Calculated properties

We ran DFT (PBEsol) on monoclinic GeN₄SiSn in Cm (remark: doubtful) and found that its average electronic part of the relative permittivity is 6.746.
When ZnSnSSe in P3m1 is calculated with DFT (PBEsol) (remark: doubtful), the average electronic part of the relative permittivity is 8.832 and the long-wavelength index of refraction (isotropic average) is 2.972.
We ran DFT (PBEsol) on delafossite CuO₂Rh (applied [0001]–[1-100] shear of +2.25%) (remark: doubtful) and found that its average electronic part of the relative permittivity is 12.02 and its long-wavelength index of refraction (isotropic average) is 3.467.
When monoclinic InN₆Sc₅ in P2/m is calculated with DFT (r2SCAN) (remark: doubtful), the average electronic part of the relative permittivity is 8.924 and the long-wavelength index of refraction (isotropic average) is 2.987.
We ran DFT-LDA on cubic BrCs in Fm-3m (fixed CsI cell) and found that its average electronic part of the relative permittivity is 2.523, its long-wavelength index of refraction (isotropic average) is 1.589 and its birefringence (ne − no) is 0.000. Experimentally, unstrained BrCs (CsCl structure, Pm-3m) has an electronic permittivity of 2.78 (290 K). Experimentally, unstrained BrCs (Pm-3m) has a refractive index of 1.66.
We ran DFT (r2SCAN) on wurtzite InP in P63mc (+2% uniaxial strain along [0001]) (remark: doubtful) and found that its average electronic part of the relative permittivity is 9.527. When unstrained InP (zincblende, F-43m) is measured, the electronic permittivity is 9.61 (from oscillator fit, infrared reflectance).
We ran DFT (PBE) on ScInN2 in P-3m1 (-1.2% uniaxial strain along [0001]) (remark: doubtful) and found that its average electronic part of the relative permittivity is 10.19 and its long-wavelength index of refraction (isotropic average) is 3.192.
We ran DFT-LDA on fluorite-type BaCl₂ and found that its average electronic part of the relative permittivity is 2.970.
When 4H-CSi ((0001)-plane biaxial strain: +2.25%) is calculated with DFT (PBE), the average electronic part of the relative permittivity is 7.140. When unstrained CSi (4H, P63mc) is measured, the electronic permittivity is 6.78 (along c).
We ran DFT (r2SCAN) on rutile HfO2 in P42/mnm (+2.4% uniaxial strain along [100]) and found that its average electronic part of the relative permittivity is 4.366. Experiment gives unstrained HfO2 (phase not stated) an electronic permittivity of 4 (from refractive index squared).
We ran DFT (PBEsol) on trigonal GaN₃Sc₂ in P-3m1 and found that its average electronic part of the relative permittivity is 9.809.
We ran DFT (PBE) on monoclinic ordered In₀.₂₅Ga₀.₇₅N in Pm (ε_[010] = -2%, uniaxial) (remark: doubtful) and found that its average electronic part of the relative permittivity is 7.593 and its long-wavelength index of refraction (isotropic average) is 2.756.
We ran DFT (PBE) on trigonal Cu₂InO₄Sc in P-3m1 (remark: doubtful) and found that its average electronic part of the relative permittivity is 5.656 and its long-wavelength index of refraction (isotropic average) is 2.378.
We ran DFT (PBE) on ScAlN2 in P-6m2 (+4.5% shear strain between [1-100] and [0001]) and found that its average electronic part of the relative permittivity is 6.146.
We ran PBE+D3(BJ) on t-Se (uniaxially strained by +3% along [11-20], zero transverse strain) (remark: doubtful) and found that its average electronic part of the relative permittivity is 19.01 and its long-wavelength index of refraction (isotropic average) is 4.360. In the lab, unstrained Se (trigonal, P3121) shows an electronic permittivity of 12 (along c, far-infrared reflectivity). In the lab, unstrained Se (trigonal, class 32, P3121) shows a refractive index of 2.737 (single crystal, at 1150 nm, in the basal plane).
When wurtzite AgI is calculated with DFT (PBEsol) (remark: doubtful), the average electronic part of the relative permittivity is 5.454 and the long-wavelength index of refraction (isotropic average) is 2.336. In the lab, it shows an electronic permittivity of 4.2 (β (wurtzite)) and a refractive index of 2.21 (iodargyrite, at 589 nm).